Computed values

According to r2SCAN+rVV10, orthorhombic Pca2_1 Hf0.5Zr0.5O2:Sc (6.25% of cation sites) with compensating vacancies on 1.56% and additional uncompensated vacancies on 1.56% of the O sites (mechanically free, single Hf15Zr15Sc2O62 SQS, monodomain, long axis as 1, polarization as 3, sign of P taken from the fluorite reference) (remark: not checked against measurements) has a piezoelectric coefficient e33 of -1.51 C/m2, a piezoelectric coefficient e31 of -1.38 C/m2, a piezoelectric coefficient e32 of -1.53 C/m2, a piezoelectric coefficient e15 of -0.21 C/m2 and a piezoelectric coefficient e24 of 0.61 C/m2.
At the GGA-PBEsol level, rutile TiO2 with 5 Sn for Ti in 8 formula units (one quasi-random cell, stress-free, space group Imm2, the ideal rutile cell's axes a ≤ b, single domain at 0 K and fixed strain) (remark: the same calculation in r2SCAN+rVV10 missed its lab check; undoped rutile TiO2 comes out much too soft) shows an average static permittivity ⟨εs⟩ of 27.3, a zero-frequency relative permittivity along a of 28.3, a static εr along b of 28.3 and a static permittivity εc of 25.3.
At the r2SCAN ΔSCF on HSE06 geometries level, an O atom (bonded to 3 Al at 1.76 to 1.85 Å; 4.7 Å into the amorphous Al2O3 from the interface) in a stack of o-Hf0.5Zr0.5O2(100) on a-Al2O3 (remark: atoms' shifts narrowly missed their lab check; one small model of the interface; the alloy is an ordered stand-in; includes this model's interface dipole) shows an O 1s photoelectron peak shift in binding energy, zeroed at the mean line within the orthorhombic Hf0.5Zr0.5O2 film of 1.49 eV.
According to r2SCAN-D4/SMD//B3LYP-D4 with no outer waters and a literature proton hydration energy, the reaction [WO2F3(H2O)]⁻(aq) ⇌ [WO2F3(OH)]²⁻(aq) + H⁺(aq) (remark: the same calculation in ωB97M-V/SMD missed its lab check; the method's mean absolute error on like measurements is 4.0 log units) has an acid dissociation exponent at 25 °C of 8.0.
According to harmonic transition-state theory on rev-vdW-DF2, the dissociation of adsorbed SiHF2 into adsorbed SiHF and adsorbed F on the Ru/Si-terminated (110) surface of CsCl-type RuSi (remark: this method missed its lab check on barriers) has a base-10 logarithm of the forward reaction rate constant in s⁻¹ at 200 °C of -0.5, a base-10 logarithm of the forward reaction rate constant in s⁻¹ at 300 °C of 1.8, a base-10 logarithm of the forward reaction rate constant in s⁻¹ at 400 °C of 3.5 and a lg(k_rev/s⁻¹) at 300 °C, site-normalised, unit coverages of 9.9.
At the rev-vdW-DF2//r2SCAN+rVV10 level, the reaction HfCl4 → HfCl3* + Cl* at a full inhibitor layer of 2,2,6,6-tetramethyl-3,5-heptanedione (enol) (bound by Hthd + OH* → C11H19O2* + H2O; 1.7 per nm²) on a-HfO2 slab with 6.7 surface OH per nm² (A = 1.19 nm² per cell) (remark: not checked against measurements; in the adsorbed product the ligand only bridges to the surface; one patch of a glass that a learned potential made) shows a reaction energy with the products still adsorbed, referenced to the separated reactants of -0.54 eV.
According to PW6B95-D3(BJ)//ωB97X-D3(BJ), the product complex of the gas-phase reaction CH3CH2SH + Si(OH)3(Si(OH)3) → SiH(OH)3 + Si(OH)3(SCH2CH3) (singlet; second reactant: a molecular model of an oxygen vacancy, which is an Si-Si bond; surface modeled: silica) (remark: not checked against measurements) has a relative enthalpy ΔH at 298 K (isolated reactants taken as zero) of -121.7 kJ mol⁻¹.
According to RPBE//rev-vdW-DF2, P2 on Al-terminated θ-CuAl2(001) (remark: the same calculation in rev-vdW-DF2 missed its lab check; the surface itself rearranges; some starts fell apart, so it may be short-lived) has a ΔEf [PH3(g)/H2(g) reference] of -1.28 eV.
At the ωB97M-V//ωB97X-D3(BJ) level, the gas-phase ligand exchange Ir(CH2CHCH2)(CO)3 + AlCl3 → IrCl(CO)3 + Al(CH2CHCH2)Cl2 (remark: not checked against measurements) shows a reaction enthalpy ΔHr (298 K) of 77.1 kJ mol⁻¹, a Gibbs free energy of reaction at 100 °C and 1 bar of 64.8 kJ mol⁻¹, a Gibbs free energy of reaction at 200 °C and 1 bar of 61.6 kJ mol⁻¹, a Gibbs free energy of reaction at 300 °C and 1 bar of 58.5 kJ mol⁻¹ and a Gibbs free energy of reaction at 400 °C and 1 bar of 55.3 kJ mol⁻¹.
According to B2GP-PLYP-D3(BJ)//ωB97X-D3(BJ), the gas-phase dissociative electron attachment e⁻ + i-C3F7OCH3 → CH3OCFCF3 + CF3⁻ (parent molecule: heptafluoroisopropyl methyl ether) (remark: not checked against measurements) has a thermodynamic threshold energy at 0 K of 1.96 eV.
At the harmonic transition-state theory on r2SCAN+rVV10//rev-vdW-DF2 level, CHCOH* → CHCO* + H* on Cu(111) (remark: the same calculation in rev-vdW-DF2 missed its lab check on barriers; a much lower path may exist) shows a base-10 logarithm of the forward reaction rate constant in s⁻¹ at 200 °C of -0.1, a base-10 logarithm of the forward reaction rate constant in s⁻¹ at 300 °C of 2.4, a base-10 logarithm of the forward reaction rate constant in s⁻¹ at 400 °C of 4.2, a lg(k_rev/s⁻¹) at 300 °C, site-normalised, unit coverages of -1.1 and a log10 of the probability of reaction per surface impingement from the gas at 300 °C of 0.0.
At the r2SCAN-D4//ωB97X-D3(BJ) level, gaseous Pt(CO)3(NH3) (name: amminetricarbonylplatinum) (remark: not checked against measurements) shows a vertical ionization energy of 8.42 eV, an adiabatic ionization energy of 7.61 eV, an EA_v of 0.52 eV, an AEA (anion consists of loosely bound fragments) of 1.55 eV and a negative-ion vertical detachment energy (ion made up of loosely held fragments) of 1.77 eV.
At the r²SCAN level, cubic RuAl (Pm-3m) (fully relaxed (001)[100] shear deformation) shows a strain energy at 1.4% shear strain of 1.1 meV atom⁻¹, a strain energy at 3.5% shear strain of 6.8 meV atom⁻¹, a strain energy at 7% shear strain of 27.0 meV atom⁻¹, a strain energy at 10.5% shear strain of 59.9 meV atom⁻¹ and a strain energy at 14% shear strain of 104.3 meV atom⁻¹.
At the r2SCAN-D4//PBE0-D3(BJ) level, the gas-phase reaction BF3(C2H4) → BF3 + C2H4 (remark: this method missed its lab check; a ligand is only loosely held) shows a bond dissociation enthalpy at 298 K of 12.5 kJ mol⁻¹.
At the PBE0-D3(BJ)//ωB97X-D3(BJ) level, the gas-phase electron-impact dissociative ionization IrCl(PF3)2 + e⁻ → PF3⁺ + IrCl(PF3) + 2e⁻ (remark: not checked against measurements; includes a large, rough spin-orbit shift) shows a thermodynamic threshold energy at 0 K of 13.80 eV.
At the r2SCAN ΔSCF level, a Zn atom (neighbours O at 2.02, 2.02, 2.08, 2.13 and 2.37 Å; nearest metal Ga at 2.81 Å) in amorphous In-Ga-Zn oxide (In:Ga:Zn = 1:3:2) (defect-free, quenched sample 5) (remark: not checked against measurements; a learned potential made the glass) shows a Zn 2p chemical shift in binding energy, referenced to the average of all Zn sites in the defect-free film of 0.35 eV.
At the CCSD(T)//ωB97X-D3(BJ) level, the gas-phase dissociative ionization e⁻ + ZnH(OtBu) → ZnH⁺ + OtBu + 2 e⁻ (remark: not checked against measurements) shows a thermodynamic threshold energy at 0 K of 11.92 eV.
At the binary-encounter-Bethe (BEB) theory on Hartree-Fock orbitals with an ωB97M-V threshold level, gaseous HfCl3(NH2) (name: amidotrichlorohafnium) (remark: not checked against measurements; Hartree-Fock's electronic state may differ from DFT's) shows a total ionization cross section at an incident electron energy of 100 eV of 14.5 Å², a total ionization cross section at an incident electron energy of 200 eV of 11.5 Å², a total ionization cross section at an incident electron energy of 500 eV of 6.68 Å² and a total ionization cross section at an incident electron energy of 1000 eV of 4.04 Å².
According to rev-vdW-DF2, Ti(C2H5)F3* + H* → TiF3* + C2H6* on γ-TiAl(110) (Al termination) (remark: this method puts whole depositions too far uphill) has a reaction energy with each species adsorbed separately of 0.49 eV.
At the PBEsol on r2SCAN+rVV10 geometries level, a free-standing ZrO2 slab (parent phase: polar orthorhombic Pca21, orientation: (001), cation layers: 6) (c as polar axis, both surfaces F-substituted, each with 2 × (2 F for one O) per 27 Å², P+ and P− faces as cut) (remark: not checked against measurements; the film left that phase as it relaxed, and what it became depends on the search; rough, as the bare film leaves this phase) shows an E(products) − E(reactants) per O replaced by 2 F when the clean slab reacts with HF and liberates H2O of -2.463 eV.
According to optB88-vdW//rev-vdW-DF2, Ru(OH) adsorbed on the Ru (10-15) facet (remark: the same calculation in rev-vdW-DF2 missed its lab check) has an E_form (ref. Ru(s), H2O(g), H2(g)) of -0.58 eV.
According to r2SCAN with HSE06 band edges, B substituting for Ba in rhombohedral BaTiO3 (μi = μi(pure element) for every species) (remark: not checked against measurements) has a midgap formation energy of 3.19 eV and a most stable charge state with the Fermi level at midgap of 1 e.
At the LDA level, Hf0.5Zr0.5O2:Ge (Pca2₁, Ge on 6.25% of cation sites) ((001) layer biaxially strained by +2%, one Hf15Zr15Ge2O64 quasirandom cell, no configurational averaging) (remark: not checked against measurements) shows a lattice parameter a of 5.318 Å, a lattice parameter b of 5.076 Å and a unit-cell dimension along the c axis of 4.941 Å.
According to LAK on r2SCAN geometries, an In atom (neighbours O at 2.09, 2.13, 2.16, 2.20 and 2.21 Å; nearest metal Zn at 3.14 Å; 2.42 Å from the defect) at an O vacancy (charge +1; the missing O was bonded to 3 In and 2 Zn; nearest metals Zn at 1.8 Å, In at 2.2 Å, In at 2.4 Å, Zn at 2.5 Å and In at 2.7 Å) in amorphous In-Zn oxide (In:Zn = 1:2) (remark: not checked against measurements; a learned potential made the glass; it may ionize in a larger cell; the isotropic part lacks core polarization; this form is never the stable one in HSE06) has a ¹¹⁵In Fermi contact hyperfine coupling of 43.0 MHz, a principal hyperfine parameter Aii of ¹¹⁵In (smallest in magnitude) of 39.0 MHz, a principal ¹¹⁵In hyperfine coupling constant of intermediate magnitude of 40.0 MHz and a largest-magnitude principal value of the ¹¹⁵In hyperfine tensor of 50.0 MHz.